DFT results

MgTi$_3$N$_4$ [#221]; HSE; calculated bandgap energy: 0.00 eV
CaYSbSe$_4$ [#10]; r2SCAN+rVV10; net spin moment: 0.00 μ_B/atom
Y$_{12}$Ni$_6$Ge [#204]; r²SCAN; modulus of rigidity (G): 25 GPa; modulus of elasticity: 66 GPa
Ba$_7$Cu$_{24}$MgO$_{32}$ [#42]; HSE; E$_f$: -1.19 eV per atom
MgHgO$_2$ [#166]; an optimally tuned hybrid (PBE-based); tuned short-range exact-exchange mixing parameter: 25.1 %; quadratic spread of the Wannier function used to tune the functional: 0.93 Å²
Li$_2$SrSnTe$_4$ [#121], (301) face; r2SCAN+rVV10 (remark: perhaps lowered by a distortion); surface energy per unit area: 0.49 J m⁻²
SrLaPt2P2 [P-6m2]; r²SCAN; crystal density: 8.68 g/cm3; energy relative to competing phases: 1 meV per atom; E$_{coh}$ per atom: 5.38 eV per atom; total density of states (TDOS) at E$_F$: 0.23 per eV per atom
MgPt [#198]; r²SCAN; mean atomic volume: 16.0 Å³ per atom
NaCu$_9$Ge$_4$ [#140]; r²SCAN; crystal density: 7.43 g/cm3; energy relative to competing phases: -2 meV per atom; E$_{coh}$ per atom: 3.72 eV per atom; total density of states (TDOS) at E$_F$: 0.15 per eV per atom
Ba$_2$Ni$_5$Ge$_4$ [#12]; r²SCAN; crystal density: 6.78 g/cm3; energy relative to competing phases: 1 meV per atom; E$_{coh}$ per atom: 4.36 eV per atom; total density of states (TDOS) at E$_F$: 0.61 per eV per atom
AgGaTe2 [I-42d]; the study of doping limits (r2SCAN+rVV10, against HSE06's band edges); n-type doping limit below the conduction band minimum: 0.52 eV; p-type dopability limit above the valence band edge: -0.29 eV
Sr$_{16}$Co$_7$InNb$_8$O$_{48}$ [#225]; r2SCAN+U, without spin-orbit coupling, averaged at 300 K, over all directions; direction-averaged hole mass: 6.52 m_0